DFT results

| crystal | symmetry | system | functional | result |
|---|---|---|---|---|
| Hf4PSi | P4/mcc, No. 124 | substitutional vanadium on the Hf site, 1 in every 16 substituted | DFT (PBEsol) | density of states within about 0.4 eV of the Fermi level 0.457 states/eV per atom |
| La-Zn-Ag compound La2Zn3Ag5 | C2, No. 5 | - | SOGGA | formation energy -0.17 eV/atom |